Calculated properties

We ran ωB97X-D3(BJ) on gaseous Zn(NEt2)⁻ (singlet, anion of: (diethylamido)zinc) and found that its Hirshfeld charge on the Zn atom is -0.36 e and its Hirshfeld charge on the diethylamido ligand is -0.64 e.
When a pair of neutral Fe and La atoms in vacuum (minimum-energy electronic state among those found) is calculated with scalar-relativistic r2SCAN, the highest occupied orbital energy (0.7 Å apart) is -1.36 eV, the highest occupied orbital energy (0.8 Å apart) is -2.19 eV, the highest occupied orbital energy (0.9 Å apart) is -2.51 eV, the highest occupied orbital energy (1 Å apart) is -2.69 eV, the highest occupied orbital energy (1.1 Å apart) is -2.71 eV and the highest occupied orbital energy (1.2 Å apart) is -2.67 eV.